| Formula | Symmetry | Case | Method | Remark | Result |
|---|---|---|---|---|---|
| HfZrO4 | Pmmn | - | DFT-PBEsol | - | cell parameter a 3.569 Å; b-axis lattice constant 3.569 Å; c lattice constant 10.31 Å; density 8.440 g/cm^3; average nearest-neighbor distance 2.067 Å; shortest interatomic distance 2.061 Å |
| MoN | P63/mmc | (10-10) surface, 4.9 Å film | DFT-PBEsol | - | average nearest-neighbor distance 2.068 Å; slab thickness between the outermost nuclei 3.792 Å; shortest interatomic distance 2.064 Å |
| rhombohedral YOF | R-3m | (0001) surface, 18.8 Å film | DFT-PBE | - | surface energy 1.05 J/m^2 |
| In2Ga2TeSe3 | - | sheet | DFT (LDA) | doubtful: it includes the strain energy of another functional's geometry | formation energy -0.39 eV/atom |
| SnGe | F-43m | - | rev-vdW-DF2 | - | volume per atom 29.7 A^3/atom |
| Al₄PAsSb₂ | Cm | - | MS2 | - | reciprocal of the direction-averaged inverse hole effective mass 0.259 m_e |
| AlB₃P₂As₂(112̄0) slab | R3m | 5.1 Å thin film | DFT (LDA) | - | average nearest-neighbor distance 1.991 Å; slab thickness between the outermost nuclei 4.283 Å; shortest interatomic distance 1.883 Å |
| In₂PAs | - | (112̄0) thin film, film thickness ~10 Å, {110}-oriented with respect to the parent cubic axes, Sb in place of the outermost In | RPBE | - | density of states N(E) averaged over approximately E_F ± 0.2 eV 0.660 states/eV per atom |
| Al₅PAs₄ | I4̄ | point defect As_Al (q = 0) (next to 3 As and 1 P), supercell size: 30 atoms | DFT-PBEsol | - | avg. 1NN radial relaxation around the defect (+ outward, − inward) 0.131 Å; maximum atomic displacement in the host lattice 0.147 Å |
| Cd₃HgTe₄ | P4̄3m | point defect S_Te, 1 out of 16 | DFT-PBE | doubtful: it includes the strain energy of another functional's geometry | substitution energy -0.26 eV |
| TaNbC2 | R-3m | (10-10) surface, 3.7 Å film | vdW-DF-cx | doubtful: it includes the strain energy of another functional's geometry | surface energy 3.34 J/m^2 |
| CsFe₂As₂(101) slab | I4/mmm | 7.2 Å thin film | DFT-PBEsol | - | surface energy 0.89 J/m^2 |
| CuCrF₄(100) slab | Cmmm | 13.5 Å thin film | DFT-PBEsol | - | work function φ 5.70 eV |
| TaNbN₂(112̄0) slab | P6̄m2 | 4.4 Å thin film | DFT-PBE | doubtful: it includes the strain energy of another functional's geometry | surface energy 3.01 J/m^2 |
| SrCu₂Ga(112̄0) slab | R3̄m | 4.2 Å thin film | PET-MAD-S 1.6 (machine-learned potential) | - | surface energy 1.02 J/m^2 |
| Ge₃Si₃N₈ | P6̄ | - | DFT-HSE06 | - | calculated largest E_g near the Fermi energy 4.837 eV; calculated electronic gap between occupied and empty levels 4.837 eV |
| NbSSe | - | point defect Bi_Nb in a sheet, 8.33% Bi substitution | DFT-PBEsol | - | density of states N(E) averaged over approximately E_F ± 0.4 eV 0.552 states/eV per atom |
| YGaAl₂N₄(010) slab | C2/m | 7.7 Å thin film | DFT-HSE06 | doubtful: the cells may differ in a second way, such as a distortion that only some of them made, so their differences needn't come from the stated change | valence band maximum below the vacuum level 4.72 eV |
| KNaH₂ | - | (110) thin film, thickness ≈ 10 Å, indexed as {100} in the underlying cubic cell | HSE06@PBE | - | calculated band gap E_g 3.80 eV |
| rock-salt LaAs(110) slab | - | 11.0 Å thin film | DFT-PBE | - | density of states N(E) averaged over approximately E_F ± 0.2 eV 0.343 states/eV per atom |
| Hf₂SnS₆ | P3̄m1 | - | r2SCAN+D3(BJ) | - | cell parameter a 3.634 Å; c lattice constant 17.67 Å |
| SnSi2Ge3 | I-4m2 | - | DFT-PBE | doubtful: it includes the strain energy of another functional's geometry | formation energy 0.09 eV/atom |
| NaSrAs(101̄0) slab | P6̄2m | 20.2 Å thin film | DFT-PBEsol | - | average nearest-neighbor distance 3.014 Å; slab thickness between the outermost nuclei 18.85 Å; shortest interatomic distance 2.878 Å |
| WSeTe | P-6m2 | neutral W-on-Se antisite, 24-atom cell, from the pure elements | PET-OMat-S (machine-learned potential) | doubtful: it includes the strain energy of another functional's geometry | E_f 5.20 eV |